First-principles data

crystal, symmetry, case, theory, remark, result
bare Pt(111), -, "F atom (in F5W; bonded to W; F-W 1.87 Å) of the adsorbed product of the step WF6 → WF5* + F*, coverage 0.94 per nm²", PBEsol ΔSCF on r2SCAN+rVV10 geometries, "its lab check passed, but had no case like this; the program warned about the relaxation's electronic state; the product may have lower forms; a charge-transfer final state, so the main line may lie higher", "EB(F 1s) (EF = 0, calibrated to one experimental line) 683.61 eV"
6-cation-layer free-standing (0001) slab of hexagonal wurtzite GaN (P63mc), -, "2×2 cell, with 1 × (Cl⁻ added on the positive face and H⁺ added on the negative face) per 35 Å² cell", r2SCAN+rVV10, "not checked against measurements; without spin, though a triplet is lower in r2SCAN+rVV10; it may have no barrier to the lower form; only metastable", "polar displacement ratio u_mid/u_bulk (mid-film component along u_bulk) 89 %; magnitude of the cation off-centring relative to the anions, parallel to the surface, at the centre of the film 0.000 angstrom; polar displacement Δz (cation minus anion) in the central layers of the slab, toward the positive surface 0.571 angstrom"
Si2N2O, Cmc2_1, "substitutional scandium impurity at the silicon site, charge +1, spin 1, about C1 symmetry, nucleus: O with 2 Si at 1.61 to 1.64 Å, 2.64 Å from the atom with the most spin", HSE06 hybrid DFT, -, smallest-magnitude principal value of the ¹⁷O hyperfine tensor -3.62 MHz; ¹⁷O A-tensor eigenvalue of intermediate magnitude -3.81 MHz; ¹⁷O HFC principal value Aii (greatest in magnitude) -10.9 MHz; core contribution to the ¹⁷O Fermi contact term 1.82 MHz
dimerized Ge(100)-(2×1) with one terminal Ge-H bond per dimer atom, -, "etch step (*Ge)2(*GeH)Ge• + HCl(g) → (*Ge)2(*GeH)GeCl + H(g) (the dangling bond taking Cl from HCl), 1.28 nm² cell", r2SCAN+rVV10, -, "change in outward dipole moment per cell from the initial surface to the transition state -0.24 e Å; Hirshfeld atomic charge q(Ge) of the reacting atom at the TS 0.09 e; Hirshfeld atomic charge q(Cl) of the reacting atom at the TS -0.14 e; Hirshfeld atomic charge q(H) of the reacting atom at the TS -0.02 e; dipole moment change Δμz per cell (z pointing out of the surface, after minus before the step, any volatile product removed) -0.20 e Å"
amorphous Si3N4 with 4.3 F and 4.3 NH per nm², -, "etch step (*N)2(*NH)SiF + HF(g) + HF(g) → (*N)(*NH)SiF2 + *NH + HF(g) (HF breaking the Si-N back bond (to *N), with a second HF as the proton's relay), at the Si that starts bonded to F at 1.59, N at 1.69, N at 1.80 and N at 1.84 Å, whose 1.80 Å bond breaks, 1.16 nm² cell", RPBE//r2SCAN+rVV10, "not checked against measurements; one patch of a glass that a learned potential made; one site of one small amorphous model; the surface is metastable, as it has a lower form", pre-reaction coadsorption energy of the two molecules (negative values indicate binding) -0.56 eV; reaction energy ΔE at the most favourable site found (isolated reactants to isolated products) -1.71 eV
amorphous In-Ga oxide (In:Ga = 1:5), -, "Ga atom (bonded to 4 O; to 5 O without the defect; 3.81 Å from the defect) at an O vacancy (charge +2; the missing O was bonded to 4 Ga; nearest metals Ga at 2.2 Å, Ga at 2.3 Å, Ga at 3.1 Å, Ga at 3.1 Å and Ga at 3.1 Å)", LAK on r2SCAN geometries, such values missed their lab check; a learned potential made the glass; includes a lasting rearrangement of the glass, ⁷¹Ga NMR quadrupolar coupling parameter C_Q -21.2 MHz
Al(N(CH3)2)2Cp adsorbed on Al-terminated D023-ZrAl3(110), -, -, r2SCAN+rVV10//rev-vdW-DF2, the same calculation in rev-vdW-DF2 missed its lab check on binding energies, "G_ads (harmonic), 10 Pa, 200 °C -1.50 eV; G_ads (harmonic), 10 Pa, 300 °C -1.15 eV; G_ads (harmonic), 10 Pa, 400 °C -0.81 eV"
bare Mo(110), -, "band of the skeletal bend at Si bonded to three F and Mo (mixed with the Mo-F stretch of F bonded to Mo and Si; the higher in wavenumber of 2 such; one mode per cell) at the reacting site before the step F* + SiF3* → SiF4 (earlier: SiF4 dissociates at its bond to F), 1.1 nm² cell", r2SCAN+rVV10, not checked against measurements, IR intensity per cell from the dynamic dipole normal to the surface 36 km/mol
α-Al2O3, R-3c, "Y on Al's site next to Y on Al's site, charge -1, spin 1/2, about C1 symmetry, nucleus: O with 3 Al at 1.81 to 2.04 Å and 1 Y at 2.26 Å, 3.09 Å from the atom with the most spin", r2SCAN on HSE06 geometries, -, ¹⁷O nuclear quadrupole coupling e²Qq/h 3.54 MHz; spin density integrated over the atom's Voronoi cell 0.057 electrons
the product complex of the gas-phase ligand exchange Si(CH3)(OCH3)3 + Al(CH3)3 → Si(CH3)2(OCH3)2 + Al(CH3O)(CH3)2, -, singlet, ωB97X-D3(BJ), -, r_Al–O (bond formed during the reaction) 1.75 angstrom; bond order (Mayer) of the Al–O bond formed on going from reactants to products 0.93
aqueous oxidation of the Si-As bond of SiH2(OH)-AsH2 (a cluster model of arsenic-doped silicon) by H2O2 with NH3, -, "3 further explicit waters, etchant at 1 mol/L, its parts already together, multistep oxidation", r2SCAN-D4/SMD//B3LYP-D4, this method missed its lab check, Gibbs free energy of activation ΔG‡ at 25 °C for the greatest climb from the reactants or any previously reached minimum 37.0 kJ mol⁻¹; log10 of the per-bond transition state theory rate in s⁻¹ at 25 °C with 1 M preformed etchant complex 6.3
amorphous Ta2O5 network, -, "reaction Ta-O + CH3OH → Ta-OCH3 + H-O of one molecule with one Ta-O bond, at one 1.9 Å bond picked for a low transition state, with the attacked Ta bonded to 6 O, and the leaving O to 2 Ta at an angle of 130° to the bond, at the transition state", r2SCAN+rVV10, a learned potential made the glass; other bonds change too; the attacked bond doesn't fully break, Bader charge on the attacked Ta atom 2.96 e; Bader effective charge of the departing O atom -1.25 e; partial charge (Bader) on the molecule's O -1.22 e; Bader charge on the transferred H atom 0.64 e
Mo at the coincidence boundary between Cu (111) and Ru (0001), -, "one solute atom per 0.72 nm², matched at 13:12 surface cells, rotated by 16.1°, Ru strained by -2.7% and -2.7%", r2SCAN meta-GGA, "not checked against measurements; an idealized interface, with no sites tried inside the Ru", "solute binding energy at the most stable site relative to a substitutional site in bulk Cu, negative if bound -1.28 eV"
isolated Al adatom at the A step of stepped Re(0001) (square microfacet), -, -, RPBE, the same calculation in r2SCAN+rVV10 missed its lab check on metal adatoms, "adsorption energy at the step foot, relative to the free atom (negative = bound) -4.366 eV"
P adlayer on the mixed Al/Ru-terminated RuAl(110) surface, -, 1.01 nm² cell, RPBE//rev-vdW-DF2, not checked against measurements; at best metastable in rev-vdW-DF2, "average formation energy per adsorbate at a coverage of 16.8 nm⁻², relative to gas-phase PH3 and H2 -0.39 eV"
(100) surface of HfF4, -, "ligand transfer F* + AlCl3 → Cl* + AlFCl2, which hands Cl to a top Hf atom (originally bonded to 6 F), 1.52 nm² cell", RPBE//r2SCAN+rVV10, not checked against measurements, ΔE of the deepest bound state found vs. the separated reactants -0.24 eV; reaction energy from the deepest bound state found to the separated products 0.38 eV
F/Au(111) with 13.7 F atoms nm⁻² adsorbed on the originally clean surface, -, "reaction F(g) → F(surface), 0.87 nm² cell", r2SCAN+rVV10, "this method missed its lab check; a rebuilt layer, which a real surface needn't reach", "integral reaction energy at this coverage, averaged from zero coverage -2.64 eV"
amorphous oxide with a metal composition of In:Ga:Zn = 1:4:1, -, "O atom (bonded to 1 In and 3 Ga; 3.03 Å from the defect) at an O vacancy holding one H (charge +1; as H on metal; the missing O was bonded to 1 In and 2 Ga; nearest metals Ga at 2.1 Å, In at 2.5 Å, Ga at 2.6 Å, Ga at 3.2 Å and Ga at 3.4 Å)", HSE06 on r2SCAN geometries, such values missed their lab check; a learned potential made the glass, ¹⁷O quadrupole coupling C_Q (eQV_zz/h) 2.63 MHz
CoSi2, Fm-3m, "vacancy-mediated migration of indium, on Si's site, paired with a vacancy of Si", optB86b-vdW on r2SCAN geometries, the same calculation in r2SCAN missed its lab check; may not be converged with the cell's size, activation energy for diffusion with a frozen-in vacancy concentration 0.99 eV
decomposition of adsorbed Ru(CH2CHCHCH2)(CO)3 to adsorbed Ru(CH2CHCHCH2)(CO)2 and adsorbed CO on Ru(0001) with 10.1 preadsorbed O atoms per nm², -, 1.59 nm² cell, harmonic transition-state theory on optB88-vdW//rev-vdW-DF2, "the same calculation in rev-vdW-DF2 missed its lab check on clean surfaces' barriers; the barrier may be too high, as the path starts above the reactants' lowest state; the saddle has no imaginary mode on a rigid slab; may be too fast, as any rise to the separated fragments isn't counted", "log10(reaction probability per collision from the gas) at 300 °C, site blocking by the layer ignored 0.0"
ZnSe (F-43m) at 6.25% Cl occupancy of the Se site (1.4×10²¹ Cl atoms per cm³), -, "periodic array of neutral dopants, at the undoped r2SCAN lattice, no spin-orbit coupling", TASK on r2SCAN geometries, the same calculation in HSE06 missed its lab check; the sampled k-points may miss some valleys, "absorption-edge upshift ΔE (undoped host + jellium, same electron concentration n) 1.284 eV; electron optical mass in the jellium-doped pure host at equal carrier density 0.426 m_0; unscreened plasma energy Ep of the undoped host with an equal conduction-electron density on a uniform positive background 2.11 eV"
C_O + H near the interface of amorphous Al2O3 on amorphous InGaZnO4, -, 0.1 Å into the amorphous InGaZnO4 from interface 2, TASK, one site in one model; a metastable level in HSE06; the glass itself may hold the carrier; the passivant doesn't stay bonded at the defect; includes a wider rearrangement of the stack; an unsure charge correction; its depth differs with its charge; the same calculation in HSE06 missed its lab check, +5/+4 CTL referenced to the VBM of amorphous InGaZnO4 2.16 eV
h-BN, P63/mmc, "Be on B's site next to N on B's site, at the measured lattice, charge +1, Cs symmetry, atom: the defect's N, with 3 N as neighbours", RPBE, -, largest wavenumber from the one-atom partial Hessian (rest of the lattice frozen) 1160 cm^-1
zinc-blende ZnS, F-43m, "silver–sodium complex (Ag_Zn–Na_Zn), in its lowest form at each charge", DD-r2SCAN, not checked against measurements, "Ω_rel for q = -1 with EF at the valence-band maximum 18.2 Å^3; relaxation volume in charge state -1 with the Fermi level at the conduction band minimum 8.4 Å^3; lowest (most negative or least positive) strain derivative of the formation energy among defect orientations, (001) biaxial tension, charge state -1, Fermi level at the valence band maximum -89 meV/%; largest (most positive) strain derivative of the formation energy among defect orientations, (001) biaxial tension, charge state -1, Fermi level at the valence band maximum -41 meV/%; rate of change of the formation energy with uniaxial-stress tensile strain along [110], q = -1, Fermi energy at the valence band edge, lowest value over orientations -54 meV/%; maximum strain derivative of the defect formation energy over orientations, uniaxial tension along [110], charge state -1, Fermi level at the VBM 5 meV/%"